According to LAK on r²SCAN geometries, an O atom (bonded to 3 In and 1 Ga; 2.48 Å from the defect) at interstitial H (charge -1; as H on metal; nearest metals In at 1.8 Å, In at 1.9 Å, Ga at 2.8 Å, Ga at 3.2 Å and In at 3.5 Å) in amorphous ternary oxide containing indium and gallium in a mole ratio of 3 to 1 (remark: such values missed their lab check; a learned potential made the glass; usually not the lowest form at this charge) has a nuclear quadrupole coupling constant C_Q of ¹⁷O of 2.36 MHz.
At the optB88-vdW//r²SCAN+rVV10 level, the reaction Ru(dmbd)(CO)3 → Ru(CO)3* + dmbd* (Ru(dmbd)(CO)3 = tricarbonyl(2,3-dimethylbutadiene)ruthenium) on Pt(111) (clean surface) (surface cell area 1.07 nm²) (remark: not checked against measurements; its electronic state is in doubt) shows a reaction energy from the separated reactants to the adsorbed products of -1.65 eV.
At the ωB97X-D3(BJ) level, gaseous MoEtCl3 (name: trichloro(ethyl)molybdenum) shows a Hirshfeld partial charge on molybdenum of 0.62 e, a charge on the ethyl moiety from Hirshfeld population analysis of -0.08 e, a net charge on each Cl atom from Hirshfeld population analysis of -0.18 e, a Hirshfeld ρ$_{s}$(Mo) of 1.62, a Hirshfeld ρ$_{spin}$(C₂H₅) of 0.05 and an integrated spin density on each Cl atom (Hirshfeld partitioning) of 0.11.
At the PBEsol on HSE06 geometries level, chromium on the gallium site in indium gallium zinc oxide [P2/m] (Ga and Zn ordered in rows, charge +2, spin 1/2, about Cs symmetry, nucleus: O with 1 Cr at 1.76 Å, 1 Ga at 2.02 Å and 1 Zn at 2.12 Å, 1.76 Å from the atom with the most spin, mean of 2 alike) shows an a$_{iso}$(¹⁷O) of -1.77 MHz, an A$_{dip}$(¹⁷O) (A∥ = A$_{iso}$ + 2A_dip) of -11.0 MHz, a ¹⁷O C$_{Q}$ of 5.16 MHz and an atomic spin population (Voronoi partitioning) of 0.045 electrons.
According to r²SCAN molecular dynamics, the recoil ejection of O from the surface of amorphous SiO2 with 4.1 Si-CH3 per nm² (single recoil event of 10.5 eV, O knocked outward at 0° to the surface normal, starting 1.86 Å below the highest atom, 2 O-Si bonds to the substrate, 1.45 nm² supercell at 0 K) (remark: a learned potential made the glass) has a ΔPE at 4.95 fs of 2.19 eV, a ΔPE at 11.02 fs of 5.67 eV, a ΔPE at 19.48 fs of 8.06 eV, a ΔPE at 31.48 fs of 8.68 eV, a ΔPE at 47.98 fs of 9.07 eV and a ΔPE at 65.98 fs of 9.19 eV.
At the ωB97M-V/SMD//B3LYP-D4 with no outer waters level, aqueous [WO2(OH)(H2O)3]⁺ (distorted octahedral, singlet) shows a HOMO energy of -11.194 eV, an E(LUMO) (may correspond to a diffuse state) of 0.139 eV, a solvation energy ΔE$_{solv}$ in implicit solvent of -461.3 kJ/mol and a magnitude of the dipole moment with the center of mass as origin of 18.10 D.
According to rev-vdW-DF2//r²SCAN+rVV10, the ligand transfer F* + AlCl3 → Cl* + AlFCl2, which hands Cl to a top Al atom (originally bonded to 3 O and 3 F) on fluorinated α-Al2O3(0001), with 15.3 F per nm² (1.37 nm² cell) (remark: not checked against measurements; a surface atom is also pulled from its site) has a reaction energy to the adsorbed products, referenced to the separated reactants, excluding desorption of 0.76 eV.
At the HSE06 on r²SCAN geometries level, an O vacancy (charge +1; the missing O was bonded to 3 Ga; nearest metals Ga at 1.8 Å, Ga at 2.0 Å, Ga at 2.3 Å, Ga at 3.2 Å and Ga at 3.7 Å) in amorphous ternary oxide containing gallium and zinc in a mole ratio of 5 to 1 (remark: not checked against measurements; a learned potential made the glass; this form is never the stable one in HSE06) shows a standard deviation of the full EPR spectrum due to In, Ga and H hyperfine splittings of 96.0 mT, a standard deviation σ of the entire In, Ga and H hyperfine pattern in ESR after removing the nucleus with the largest contribution of 10.6 mT and a spin-density participation ratio normalised to a cell of about 170 atoms of 0.029.